First-principles data

Formula & Method & Result \\
\hline
Os(0001) on N-ended Ta2N(−12−11) (ε-Fe2N structure) & r²SCAN+rVV10 & separation work 4.36 J/m^2; adhesion work (no more than twice the surface energy of the metal) 4.36 J/m^2; contact angle (CA) 79 deg; metal–substrate distance 1.57 Å \\
BAs (110)/LaSF (001) stack & r²SCAN+rVV10 & ideal work of separation (W_sep) 0.38 J/m^2; minimum interfacial distance 1.95 Å; dipole potential step across the interface 0.65 eV \\